Relaxed structures from a DFT study of an O vacancy near the interface of amorphous SiO2 on monolayer MoS2

They can include metastable forms and reference structures, such as a clean host or a free molecule. Learned potentials proposed many of the starting structures, and made any amorphous part.

A periodic cell (H8Mo16O85S32Si41, charge +1, net moment 1 μB), relaxed in r2SCAN+rVV10:
182
Lattice="12.6898 0 0 0 10.9897 0 0 0 22.2049" pbc="T T T"
S 2.616 2.712 1.506
S 5.787 2.708 1.51
S 8.959 2.698 1.502
S 12.135 2.702 1.497
S 7.364 5.444 1.515
S 10.544 5.449 1.496
S 1.036 5.458 1.502
S 4.203 5.456 1.516
S 2.629 8.197 1.531
S 5.783 8.202 1.512
S 8.957 8.202 1.502
S 12.128 8.194 1.51
S 1.032 10.948 1.513
S 4.199 10.949 1.511
S 7.367 10.947 1.508
S 10.546 10.94 1.499
Mo 12.132 4.539 3.045
Mo 1.03 1.793 3.058
Mo 4.2 1.795 3.059
Mo 7.375 1.788 3.061
Mo 10.547 1.784 3.053
Mo 2.614 4.54 3.064
Mo 5.784 4.534 3.07
Mo 8.962 4.53 3.054
Mo 1.026 7.284 3.061
Mo 4.207 7.283 3.075
Mo 7.376 7.283 3.054
Mo 10.539 7.279 3.052
Mo 2.617 10.037 3.073
Mo 5.784 10.035 3.067
Mo 8.956 10.027 3.055
Mo 12.131 10.028 3.056
S 2.613 2.707 4.616
S 5.788 2.701 4.618
S 8.967 2.7 4.611
S 12.132 2.715 4.591
S 4.2 5.449 4.626
S 10.545 5.447 4.598
S 1.022 5.451 4.612
S 7.38 5.45 4.612
S 2.613 8.201 4.622
S 5.8 8.201 4.617
S 8.958 8.193 4.604
S 12.125 8.196 4.612
S 7.377 10.947 4.615
S 10.541 10.94 4.596
S 1.022 10.953 4.617
S 4.201 10.963 4.614
O 11.12 1.469 7.138
H 4.481 8.537 7.254
O 4.434 9.493 7.349
H 10.66 0.712 7.516
H 11.779 6.97 7.48
H 9.98 8.361 7.617
O 9.434 9.168 7.636
O 10.805 4.054 7.663
O 10.866 6.752 7.691
O 0.505 2.939 8.006
O 6.995 9.97 8.003
Si 11.573 2.697 8.093
Si 5.442 10.145 8.447
O 4.988 0.697 8.595
Si 10.677 5.388 8.59
Si 8.211 9.142 8.698
O 2.943 2.351 8.972
O 7.769 7.632 9.083
O 9.173 5.429 9.165
Si 1.388 2.528 9.322
Si 4.398 1.878 9.525
O 5.427 3.115 9.478
O 6.457 5.44 9.483
O 11.902 5.319 9.638
O 11.234 2.348 9.659
O 0.787 1.07 9.798
Si 7.863 6.184 9.774
O 5.362 9.377 9.857
O 8.628 9.848 10.083
Si 5.416 4.506 10.298
O 3.901 5.069 10.279
O 11.071 10.82 10.37
Si 11.993 1.157 10.476
O 1.077 3.627 10.505
O 1.544 6.179 10.46
Si 0.369 5.09 10.765
O 3.725 7.582 10.774
Si 9.574 10.729 11.015
O 8.976 1.253 11.098
O 4.294 1.486 11.087
Si 3.037 6.173 11.074
Si 4.458 8.951 11.111
O 7.991 6.126 11.388
O 3.332 10.08 11.386
O 10.459 5.943 11.847
O 5.774 4.385 11.881
O 12.286 1.495 12.035
O 9.005 3.686 12.125
Si 3.626 0.486 12.162
Si 9.04 5.309 12.305
O 6.871 2.139 12.414
Si 8.494 2.163 12.351
O 5.45 8.81 12.384
O 0.619 10.087 12.496
O 9.614 10.112 12.517
Si 11.868 6.085 12.648
O 2.243 1.152 12.659
O 2.944 5.887 12.676
O 12.399 7.63 12.681
Si 0.712 0.676 12.886
Si 5.986 3.32 13.074
O 4.676 0.118 13.349
Si 0.575 8.767 13.429
Si 5.715 9.877 13.583
O 7.232 10.397 13.613
O 9.01 1.373 13.692
O 4.594 2.83 13.746
O 2.087 8.192 13.659
Si 8.803 10.739 13.792
O 8.849 5.635 13.865
Si 2.662 6.721 14.04
O 11.448 5.801 14.213
O 6.856 3.924 14.312
O 0.341 0.881 14.434
Si 9.999 6.012 14.938
O 4.066 6.835 14.851
O 12.668 9.275 14.869
O 1.524 6.004 14.965
O 5.434 9.13 14.977
O 9.374 10.115 15.156
Si 4.058 2.887 15.281
O 2.811 3.877 15.335
O 9.569 7.499 15.406
Si 0.241 10.722 15.571
O 3.584 1.432 15.789
Si 4.746 7.937 15.815
Si 6.794 3.701 15.917
Si 1.762 4.841 16.073
O 9.997 5.001 16.201
Si 9.31 8.88 16.201
O 5.225 3.462 16.262
O 7.634 2.379 16.379
O 1.648 10.69 16.363
O 11.784 0.214 16.561
O 0.489 3.935 16.551
O 7.438 4.946 16.743
O 3.591 8.609 16.731
O 5.878 7.332 16.826
Si 2.658 0.811 16.957
O 7.873 8.999 16.978
O 10.518 8.947 17.259
Si 8.933 4.934 17.417
O 2.38 5.5 17.428
O 9.599 1.101 17.615
O 1.845 1.981 17.719
Si 8.393 2.144 17.805
Si 11.156 0.829 17.903
Si 0.604 3.018 17.911
Si 6.668 8.332 17.857
O 3.606 0.02 18.001
Si 3.844 9.411 18.115
O 11.951 2.197 18.273
O 9.038 3.566 18.272
O 9.255 6.183 18.37
O 5.452 9.273 18.456
Si 11.139 9.089 18.739
H 6.759 0.942 18.776
O 12.651 8.491 18.765
O 7.354 1.675 18.955
Si 2.076 5.262 19.018
O 0.999 4.034 19.116
O 2.738 8.826 19.149
O 11.249 10.685 19.074
O 7.401 7.745 19.18
H 4.026 4.266 19.456
Si 8.893 7.204 19.57
Si 1.31 8.192 19.632
O 1.462 6.585 19.697
O 10.079 8.314 19.711
O 3.445 4.937 19.822
O 8.828 6.486 21.02
O 1.012 8.827 21.1
H 8.108 5.866 21.164
H 1.768 9.243 21.519

A periodic cell (H8Mo16O85S32Si41, charge +2), relaxed in r2SCAN+rVV10:
182
Lattice="12.6898 0 0 0 10.9897 0 0 0 22.2049" pbc="T T T"
S 2.65 2.694 1.494
S 5.824 2.691 1.504
S 8.992 2.684 1.498
S 12.166 2.686 1.488
S 1.068 5.441 1.49
S 4.237 5.44 1.506
S 7.399 5.43 1.51
S 10.575 5.434 1.49
S 2.66 8.183 1.508
S 5.819 8.187 1.502
S 8.989 8.186 1.496
S 12.16 8.178 1.503
S 1.066 10.932 1.502
S 4.236 10.933 1.496
S 7.403 10.932 1.502
S 10.577 10.926 1.492
Mo 1.061 1.778 3.045
Mo 4.233 1.778 3.046
Mo 10.58 1.768 3.045
Mo 2.647 4.523 3.047
Mo 8.995 4.516 3.047
Mo 12.165 4.523 3.034
Mo 1.062 7.272 3.042
Mo 7.409 7.269 3.045
Mo 10.571 7.263 3.042
Mo 8.99 10.012 3.047
Mo 12.164 10.012 3.044
Mo 7.409 1.772 3.054
Mo 5.816 4.519 3.059
Mo 4.237 7.271 3.059
Mo 2.651 10.016 3.051
Mo 5.816 10.02 3.054
S 2.647 2.692 4.598
S 5.82 2.686 4.604
S 9.002 2.684 4.6
S 12.167 2.698 4.577
S 1.058 5.438 4.593
S 4.231 5.435 4.607
S 7.411 5.435 4.6
S 10.581 5.432 4.587
S 2.646 8.187 4.603
S 5.828 8.188 4.601
S 8.992 8.178 4.591
S 12.162 8.18 4.595
S 1.06 10.935 4.596
S 4.233 10.944 4.593
S 7.409 10.93 4.603
S 10.578 10.925 4.585
O 11.094 1.5 7.113
O 4.423 9.51 7.291
H 4.274 8.566 7.389
H 10.664 0.737 7.513
H 9.945 8.345 7.603
O 9.384 9.141 7.583
O 10.8 4.075 7.651
O 10.888 6.769 7.701
H 11.806 7.061 7.684
O 0.498 2.946 7.992
O 6.967 9.973 7.982
Si 11.565 2.715 8.088
Si 5.414 10.15 8.425
O 4.982 0.707 8.589
Si 10.665 5.4 8.595
Si 8.183 9.142 8.678
O 2.934 2.352 8.961
O 9.155 5.439 9.148
O 7.746 7.636 9.08
Si 1.38 2.526 9.313
Si 4.39 1.884 9.527
O 5.415 3.124 9.482
O 6.442 5.445 9.497
O 11.224 2.353 9.645
O 11.891 5.323 9.641
O 0.772 1.069 9.776
Si 7.847 6.191 9.777
O 5.297 9.336 9.801
O 8.624 9.862 10.044
Si 5.407 4.508 10.319
O 3.89 5.066 10.305
O 11.055 10.827 10.352
Si 11.983 1.158 10.468
O 1.061 3.622 10.495
O 1.533 6.175 10.47
Si 0.36 5.084 10.764
O 3.703 7.577 10.818
Si 9.557 10.736 10.999
O 8.956 1.258 11.085
O 4.285 1.49 11.086
Si 3.022 6.164 11.106
Si 4.442 8.953 11.106
O 7.994 6.135 11.388
O 3.325 10.088 11.382
O 10.457 5.939 11.848
O 5.774 4.386 11.898
O 12.28 1.493 12.024
O 8.994 3.688 12.116
Si 3.617 0.492 12.165
Si 8.484 2.163 12.347
Si 9.034 5.307 12.308
O 5.474 8.845 12.348
O 6.862 2.139 12.427
O 0.617 10.088 12.5
O 9.594 10.109 12.495
O 2.232 1.159 12.653
O 2.906 5.868 12.702
Si 11.855 6.097 12.661
O 12.397 7.634 12.683
Si 0.704 0.678 12.885
Si 5.982 3.321 13.096
O 4.666 0.125 13.35
Si 0.572 8.771 13.44
Si 5.717 9.889 13.572
O 7.23 10.416 13.619
O 9.021 1.375 13.68
O 2.079 8.187 13.673
O 4.586 2.844 13.771
Si 8.804 10.742 13.783
O 8.848 5.633 13.867
Si 2.65 6.716 14.065
O 11.443 5.81 14.222
O 6.862 3.916 14.331
O 0.33 0.887 14.432
Si 9.991 6.011 14.947
O 4.066 6.827 14.854
O 12.66 9.283 14.875
O 1.518 6.014 15.009
O 5.435 9.119 14.952
O 9.384 10.113 15.142
Si 4.061 2.893 15.311
O 2.832 3.905 15.397
O 9.557 7.496 15.419
Si 0.23 10.733 15.574
O 3.569 1.44 15.806
Si 4.752 7.937 15.806
Si 6.807 3.687 15.935
Si 1.763 4.857 16.121
O 9.999 4.997 16.207
Si 9.307 8.887 16.196
O 5.243 3.439 16.291
O 7.658 2.37 16.395
O 1.631 10.703 16.376
O 11.771 0.229 16.563
O 0.496 3.939 16.593
O 3.598 8.614 16.72
O 7.444 4.935 16.765
O 5.888 7.34 16.819
Si 2.651 0.813 16.976
O 7.873 9.018 16.975
O 10.518 8.952 17.258
Si 8.943 4.924 17.428
O 2.357 5.528 17.485
O 9.598 1.081 17.675
O 1.848 1.98 17.759
Si 8.4 2.14 17.83
Si 11.165 0.825 17.922
Si 0.608 3.017 17.947
Si 6.671 8.341 17.852
O 3.596 0.011 18.014
Si 3.84 9.402 18.112
O 11.957 2.19 18.307
O 9.057 3.559 18.29
O 9.27 6.17 18.386
O 5.447 9.264 18.464
Si 11.157 9.077 18.727
H 6.712 0.996 18.769
O 12.674 8.482 18.752
O 7.345 1.69 18.976
Si 2.068 5.26 19.07
O 2.727 8.804 19.135
O 11.294 10.669 19.086
O 0.993 4.03 19.162
O 7.42 7.757 19.172
H 4.051 4.309 19.435
Si 8.906 7.21 19.563
Si 1.316 8.171 19.647
O 10.102 8.31 19.716
O 1.463 6.571 19.793
O 3.443 4.918 19.862
O 8.824 6.495 21.025
H 8.176 5.787 21.085
O 1.042 8.768 21.149
H 0.879 9.716 21.172

A periodic cell (H8Mo16O85S32Si41, charge +2), relaxed in r2SCAN+rVV10:
182
Lattice="12.6898 0 0 0 10.9897 0 0 0 22.2049" pbc="T T T"
S 0.745 0.016 1.377
S 3.926 0.018 1.375
S 7.096 0.02 1.39
S 10.264 0.013 1.385
S 2.341 2.775 1.375
S 5.518 2.773 1.387
S 8.683 2.769 1.39
S 11.855 2.767 1.378
S 0.753 5.517 1.391
S 3.93 5.513 1.399
S 7.091 5.51 1.422
S 10.277 5.51 1.411
S 2.352 8.243 1.423
S 5.518 8.256 1.405
S 8.683 8.274 1.416
S 11.844 8.252 1.402
Mo 0.759 1.846 2.928
Mo 10.27 1.847 2.939
Mo 3.926 1.854 2.929
Mo 7.098 1.851 2.948
Mo 2.341 4.598 2.947
Mo 11.867 4.592 2.949
Mo 2.336 10.098 2.936
Mo 5.508 10.099 2.946
Mo 11.855 10.092 2.945
Mo 5.506 4.592 2.961
Mo 8.685 4.589 2.96
Mo 0.747 7.34 2.959
Mo 3.933 7.337 2.965
Mo 7.105 7.349 2.968
Mo 10.267 7.349 2.962
Mo 8.679 10.095 2.954
S 0.757 0.021 4.493
S 3.906 0.034 4.479
S 7.093 0.025 4.505
S 10.262 0.017 4.491
S 2.341 2.76 4.49
S 5.505 2.755 4.506
S 8.688 2.755 4.508
S 11.871 2.751 4.476
S 0.757 5.506 4.512
S 3.92 5.504 4.517
S 7.097 5.507 4.517
S 10.276 5.504 4.502
S 2.338 8.269 4.507
S 5.512 8.268 4.513
S 8.684 8.269 4.525
S 11.856 8.27 4.514
H 11.144 6.287 6.472
H 5.223 9.591 6.492
O 11.575 0.88 7.088
O 5.141 10.294 7.149
H 10.863 0.274 7.328
O 11.37 3.594 7.432
O 11.344 6.31 7.424
O 1.006 2.294 7.737
H 10.588 8.484 7.657
Si 12.045 2.184 7.868
O 9.997 9.215 7.877
Si 11.063 4.95 8.241
O 7.451 9.614 8.286
Si 5.955 10.179 8.523
O 3.512 1.823 8.887
O 9.603 4.923 8.909
Si 8.777 8.939 8.91
Si 1.926 1.954 9.029
O 5.889 0.674 9.21
O 8.653 7.361 9.264
O 11.733 2.09 9.487
O 12.225 5.017 9.468
O 5.242 9.128 9.538
O 5.661 3.296 9.647
Si 4.93 1.855 9.733
O 1.215 0.724 9.824
Si 8.717 5.883 9.885
O 1.708 3.337 9.985
Si 0.974 4.713 9.964
O 7.199 5.355 10.027
O 4.479 5.509 10.337
O 9.031 9.69 10.314
Si 12.412 0.991 10.467
Si 5.852 4.635 10.536
O 1.82 5.899 10.514
O 11.432 10.713 10.613
O 3.403 7.854 10.871
Si 4.47 9.06 10.928
Si 3.317 6.291 11.103
O 3.595 10.379 11.24
Si 9.926 10.628 11.231
O 9.271 1.134 11.319
O 4.606 1.737 11.323
O 9.52 5.812 11.307
O 0.031 1.601 11.947
O 5.932 4.494 12.149
O 5.531 8.82 12.137
Si 3.917 0.614 12.256
O 9.743 3.421 12.484
Si 8.856 2.068 12.584
O 7.265 2.379 12.585
Si 10.054 4.992 12.588
O 0.89 10.177 12.58
O 3.195 5.958 12.695
O 9.939 10.018 12.741
O 2.539 1.224 12.847
O 11.705 5.22 12.833
Si 0.992 0.783 12.963
O 12.641 7.653 13.035
Si 6.254 3.42 13.306
O 4.881 0.022 13.419
Si 5.862 9.709 13.46
O 7.391 10.199 13.456
Si 0.816 8.925 13.572
O 2.301 8.267 13.76
O 9.131 1.196 13.926
O 4.843 2.813 13.879
O 9.352 5.618 13.89
Si 12.338 6.308 13.856
Si 8.91 10.57 13.885
Si 2.768 6.755 14.016
O 0.452 0.993 14.46
O 6.971 4.06 14.618
O 1.243 5.913 14.552
O 5.573 8.78 14.743
O 0.214 9.404 14.987
O 2.799 4.045 15.079
O 3.898 6.754 15.145
O 11.44 6.499 15.159
Si 4.053 3.019 15.283
Si 9.845 6.115 15.343
O 9.259 9.941 15.294
Si 0.247 10.889 15.648
O 8.924 7.367 15.743
O 3.463 1.623 15.817
Si 1.609 4.776 15.866
Si 4.748 7.975 15.87
Si 6.672 3.811 16.206
O 0.406 3.788 16.283
O 11.597 0.227 16.429
O 5.057 3.693 16.36
O 9.793 4.936 16.436
Si 9.023 8.838 16.426
O 3.71 8.977 16.597
O 1.522 10.972 16.621
O 7.353 2.422 16.696
O 5.767 7.409 16.996
Si 2.639 1.047 17.086
O 7.284 5.002 17.112
O 2.034 5.668 17.124
O 7.656 9.202 17.226
O 10.339 8.819 17.333
O 9.481 1.176 17.548
Si 8.8 4.92 17.733
Si 11.021 0.837 17.814
O 1.891 2.278 17.832
Si 0.472 3.093 17.811
Si 8.262 2.116 18.022
O 3.642 0.242 18.051
O 11.9 2.171 18.136
Si 6.516 8.397 18.08
Si 3.786 9.612 18.105
O 8.906 3.526 18.532
O 9.213 6.182 18.614
O 12.518 8.546 18.71
O 5.304 9.333 18.654
Si 1.87 5.388 18.767
Si 10.999 9.1 18.784
O 0.653 4.3 18.861
O 2.557 9.006 18.936
O 11.108 10.716 18.989
H 6.835 0.736 19.106
O 7.4 1.501 19.23
H 3.551 3.96 19.222
O 7.301 7.753 19.327
O 3.261 4.861 19.377
O 1.49 6.728 19.526
Si 1.207 8.319 19.54
Si 8.8 7.249 19.767
O 9.972 8.385 19.828
O 0.893 8.915 20.993
O 8.735 6.551 21.203
H 7.931 6.109 21.5
H 1.557 8.825 21.691

A periodic cell (H8Mo16O85S32Si41, charge +1, net moment 1 μB), relaxed in r2SCAN+rVV10:
182
Lattice="12.6898 0 0 0 10.9897 0 0 0 22.2049" pbc="T T T"
S 0.645 0.065 1.41
S 3.822 0.069 1.41
S 6.992 0.069 1.417
S 10.164 0.059 1.41
S 2.238 2.826 1.41
S 5.414 2.821 1.418
S 8.582 2.817 1.416
S 11.754 2.819 1.408
S 0.651 5.567 1.428
S 3.826 5.562 1.432
S 6.992 5.56 1.445
S 10.178 5.559 1.438
S 5.414 8.305 1.435
S 8.585 8.318 1.443
S 11.744 8.298 1.432
S 2.25 8.297 1.46
Mo 0.655 1.897 2.961
Mo 3.824 1.904 2.964
Mo 6.997 1.901 2.974
Mo 10.168 1.893 2.966
Mo 2.239 4.648 2.983
Mo 5.406 4.642 2.989
Mo 8.589 4.639 2.985
Mo 11.757 4.645 2.981
Mo 0.645 7.392 2.991
Mo 3.832 7.386 2.997
Mo 7.004 7.397 2.993
Mo 10.165 7.39 2.995
Mo 2.234 10.15 2.973
Mo 5.406 10.149 2.977
Mo 8.578 10.142 2.978
Mo 11.752 10.14 2.974
S 0.65 0.072 4.527
S 3.809 0.084 4.517
S 6.996 0.074 4.532
S 10.157 0.062 4.516
S 2.238 2.809 4.524
S 5.407 2.806 4.535
S 8.589 2.804 4.535
S 11.761 2.807 4.502
S 0.648 5.559 4.547
S 3.823 5.553 4.549
S 7 5.555 4.543
S 10.168 5.55 4.545
S 2.237 8.319 4.542
S 5.414 8.315 4.539
S 11.751 8.317 4.545
S 8.582 8.316 4.552
H 5.172 9.565 6.525
H 12.205 6.461 6.908
O 11.325 1.151 6.994
O 5.137 10.299 7.15
H 11.121 0.267 7.32
O 11.575 3.736 7.464
O 11.493 6.426 7.557
O 1.048 2.162 7.705
H 10.541 8.243 7.662
O 10.021 9.043 7.837
Si 12.099 2.258 7.86
O 7.472 9.595 8.207
Si 11.282 5.037 8.383
Si 5.99 10.177 8.505
O 3.548 1.729 8.857
O 9.744 5.049 8.88
Si 8.78 8.912 8.87
Si 1.96 1.947 9.04
O 5.949 0.668 9.196
O 8.582 7.375 9.341
O 11.766 2.058 9.461
O 5.303 9.12 9.529
O 5.652 3.282 9.614
Si 4.946 1.831 9.703
O 12.296 4.966 9.654
O 1.251 0.678 9.821
Si 8.779 5.876 9.88
O 1.768 3.278 9.951
O 7.31 5.224 9.979
O 9.041 9.755 10.219
O 4.641 5.596 10.315
O 1.967 5.817 10.334
Si 12.456 0.97 10.438
Si 0.934 4.564 10.49
Si 5.917 4.613 10.497
O 11.464 10.693 10.58
O 3.429 7.849 10.84
Si 4.499 9.036 10.903
Si 3.352 6.265 10.997
O 3.631 10.361 11.216
Si 9.954 10.63 11.174
O 9.317 1.139 11.307
O 4.648 1.716 11.305
O 9.523 5.812 11.337
O 0.032 1.563 11.937
O 6.001 4.447 12.114
O 5.557 8.804 12.122
Si 3.942 0.599 12.225
O 9.725 3.416 12.517
Si 8.884 2.04 12.584
O 7.284 2.304 12.607
Si 10.043 4.986 12.611
O 3.247 5.94 12.623
O 0.915 10.153 12.563
O 9.937 9.976 12.67
O 2.564 1.201 12.827
Si 1.017 0.762 12.933
O 11.672 5.2 12.893
O 12.647 7.633 13.03
Si 6.285 3.384 13.28
O 4.899 0.011 13.402
Si 5.875 9.698 13.438
Si 0.845 8.896 13.544
O 7.407 10.177 13.456
O 2.328 8.236 13.721
Si 8.941 10.526 13.838
O 9.182 1.146 13.911
O 4.868 2.799 13.861
O 9.34 5.607 13.923
Si 12.35 6.292 13.858
Si 2.808 6.722 13.934
O 0.49 0.968 14.443
O 1.266 5.888 14.518
O 6.995 4.033 14.598
O 5.574 8.778 14.729
O 0.26 9.374 14.971
O 2.831 4.027 15.068
O 3.915 6.725 15.096
O 11.462 6.503 15.175
O 9.315 9.871 15.234
Si 4.082 3.001 15.261
Si 9.874 6.093 15.36
Si 0.285 10.861 15.62
O 3.497 1.604 15.799
Si 1.633 4.77 15.824
O 8.935 7.323 15.795
Si 4.75 7.945 15.83
Si 6.703 3.784 16.181
O 5.088 3.666 16.349
O 0.438 3.773 16.256
O 11.636 0.19 16.412
Si 9.039 8.822 16.402
O 9.842 4.913 16.461
O 3.705 8.927 16.583
O 1.551 10.95 16.608
O 7.38 2.39 16.669
O 5.783 7.386 16.953
Si 2.669 1.026 17.061
O 7.32 4.965 17.102
O 2.048 5.662 17.09
O 7.66 9.212 17.174
O 10.34 8.824 17.331
O 9.517 1.147 17.511
Si 8.829 4.88 17.739
Si 11.058 0.813 17.786
O 1.923 2.259 17.809
Si 0.506 3.075 17.777
O 3.669 0.214 18.025
Si 8.289 2.071 17.988
Si 6.533 8.384 18.024
O 11.933 2.152 18.104
Si 3.796 9.582 18.079
O 8.923 3.475 18.525
O 5.319 9.304 18.62
Si 1.892 5.379 18.727
O 9.236 6.116 18.661
O 12.533 8.53 18.687
O 0.684 4.28 18.832
Si 11.016 9.089 18.772
O 2.57 8.994 18.933
H 6.835 0.686 19.023
O 11.136 10.706 18.979
H 3.638 4.006 19.088
O 7.425 1.426 19.183
O 3.291 4.865 19.335
O 7.332 7.74 19.263
O 1.504 6.708 19.503
Si 1.219 8.299 19.523
Si 8.812 7.236 19.756
O 9.995 8.363 19.815
O 0.886 8.882 20.977
O 8.696 6.604 21.219
H 7.883 6.177 21.511
H 1.524 8.775 21.698

A periodic cell (H8Mo16O85S32Si41), relaxed in r2SCAN+rVV10:
182
Lattice="12.6898 0 0 0 10.9897 0 0 0 22.2049" pbc="T T T"
S 1.002 0.073 1.344
S 4.178 0.072 1.327
S 7.357 0.07 1.34
S 10.528 0.066 1.345
S 2.587 2.828 1.333
S 5.776 2.824 1.337
S 8.946 2.814 1.345
S 12.111 2.818 1.341
S 1.009 5.568 1.343
S 4.184 5.563 1.348
S 10.533 5.559 1.348
S 5.772 8.308 1.343
S 8.947 8.316 1.344
S 7.347 5.551 1.363
S 2.608 8.304 1.371
S 12.108 8.307 1.351
Mo 1.01 1.904 2.897
Mo 4.181 1.91 2.878
Mo 7.357 1.9 2.899
Mo 10.53 1.899 2.903
Mo 5.764 4.645 2.909
Mo 8.948 4.642 2.905
Mo 12.116 4.648 2.9
Mo 2.596 4.652 2.901
Mo 1.006 7.393 2.906
Mo 4.19 7.389 2.907
Mo 7.365 7.394 2.897
Mo 10.526 7.391 2.903
Mo 8.94 10.14 2.901
Mo 12.113 10.142 2.905
Mo 2.596 10.154 2.898
Mo 5.766 10.151 2.892
S 4.177 0.097 4.429
S 5.78 8.312 4.442
S 1.01 0.075 4.46
S 7.349 0.068 4.457
S 10.522 0.064 4.455
S 2.599 2.816 4.45
S 5.764 2.809 4.454
S 8.943 2.81 4.462
S 12.118 2.821 4.451
S 1.008 5.563 4.463
S 4.18 5.56 4.466
S 7.359 5.562 4.46
S 10.53 5.559 4.459
S 2.598 8.319 4.458
S 8.942 8.308 4.457
S 12.11 8.308 4.465
H 4.97 9.037 6.512
O 4.655 9.798 7.012
O 11.322 1.473 7.204
H 11.66 6.865 7.205
H 10.51 0.969 7.298
H 9.915 8.316 7.611
O 10.837 6.747 7.691
O 9.332 9.093 7.656
O 10.849 4.06 7.779
O 0.588 2.984 8.094
Si 11.662 2.719 8.17
O 6.995 9.996 8.296
Si 5.387 10.117 8.41
Si 10.728 5.426 8.651
O 4.958 0.623 8.832
Si 8.227 9.099 8.828
O 3.024 2.412 9.105
O 7.727 7.615 9.237
O 9.247 5.475 9.29
Si 1.463 2.581 9.412
O 4.892 9.038 9.507
O 6.527 5.366 9.62
Si 4.432 1.861 9.699
O 11.325 2.362 9.745
O 5.502 3.061 9.659
O 11.992 5.425 9.668
O 0.893 1.113 9.891
Si 7.902 6.167 9.895
O 8.802 9.741 10.188
O 11.189 10.824 10.444
Si 5.489 4.461 10.462
O 3.981 5.049 10.461
Si 12.094 1.169 10.551
O 1.129 3.689 10.58
O 1.659 6.233 10.568
Si 0.441 5.165 10.805
Si 4.502 8.927 11.052
Si 9.7 10.692 11.087
O 9.032 1.191 11.163
O 4.304 1.5 11.269
Si 3.097 6.104 11.301
O 3.889 7.487 11.342
O 3.403 10.052 11.445
O 8.022 6.111 11.511
O 10.495 5.883 11.904
O 5.848 4.332 12.049
O 5.829 9.147 11.969
O 12.384 1.467 12.123
O 9.033 3.644 12.16
Si 3.688 0.419 12.293
Si 8.561 2.115 12.411
Si 9.081 5.26 12.38
O 6.938 2.064 12.517
O 0.68 10.031 12.619
O 9.769 10.102 12.601
Si 11.907 6.062 12.685
O 2.314 1.057 12.845
O 12.359 7.631 12.775
O 2.813 5.676 12.854
Si 0.765 0.621 13.002
Si 6.06 3.234 13.213
Si 5.914 9.841 13.437
O 4.758 0.004 13.454
Si 0.585 8.71 13.547
O 7.377 10.431 13.701
O 9.145 1.372 13.754
O 2.056 8.049 13.791
O 4.669 2.75 13.897
O 8.912 5.556 13.947
Si 8.954 10.737 13.863
O 11.523 5.714 14.247
Si 2.622 6.579 14.194
O 0.35 0.836 14.539
O 6.954 3.798 14.452
O 5.655 8.736 14.574
O 4.063 6.68 14.935
Si 10.087 5.939 14.989
O 0.005 9.236 14.989
O 1.528 5.919 15.205
O 9.518 10.085 15.215
Si 4.126 2.818 15.431
O 9.688 7.444 15.436
O 2.885 3.819 15.5
Si 4.893 7.851 15.674
Si 0.262 10.688 15.684
O 3.627 1.371 15.935
Si 6.882 3.592 16.058
O 10.09 4.92 16.243
Si 9.41 8.825 16.226
Si 1.825 4.742 16.279
O 5.311 3.371 16.402
O 7.718 2.275 16.545
O 3.857 8.798 16.483
O 1.662 10.66 16.49
O 11.805 0.195 16.666
O 0.556 3.827 16.747
O 5.97 7.273 16.759
O 7.538 4.85 16.855
O 7.942 8.944 16.938
Si 2.701 0.745 17.102
O 10.575 8.89 17.322
Si 9.054 4.853 17.482
O 2.458 5.371 17.639
O 9.648 0.986 17.842
Si 6.758 8.247 17.818
O 1.921 1.903 17.915
Si 8.485 2.084 17.977
Si 3.962 9.324 18.014
Si 11.222 0.732 18.061
Si 0.664 2.921 18.112
O 3.65 10.91 18.117
O 9.192 3.5 18.352
O 9.402 6.12 18.392
O 5.545 9.171 18.433
O 12.015 2.093 18.459
O 0.046 8.34 18.71
Si 11.239 8.97 18.787
O 2.843 8.52 18.862
H 6.886 0.945 19.081
O 7.501 7.655 19.129
O 7.441 1.725 19.159
Si 2.13 5.158 19.231
O 11.382 10.549 19.175
O 1.042 3.938 19.319
Si 8.977 7.119 19.588
Si 1.422 8.102 19.556
O 10.178 8.206 19.763
H 3.934 4.007 19.896
O 1.526 6.512 19.854
O 3.47 4.827 20.074
O 1.196 8.989 20.884
O 8.852 6.389 21.015
H 8.031 5.948 21.252
H 1.885 8.969 21.559
